First-principles data

When trigonal SnSb₄Te₇ [P3̄m1] is calculated with r²SCAN+rVV10, the cell volume per atom is 32.6 Å^3/atom.
When monoclinic Ca₂Fe₂Ge₂N [C2/m] is calculated with r²SCAN, the bulk modulus B is 79 GPa.
When cubic Zr₂TcAl [Fm3̄m] is calculated with r²SCAN, the volumetric mass density is 6.87 g/cc, the energy of cohesion is 5.73 eV/atom and the density of states at the Fermi energy is 0.488 per eV per atom.
When cubic W₃Re (111) [Fm3̄m] is calculated with r²SCAN, the γ_surf is 3.71 J m-2.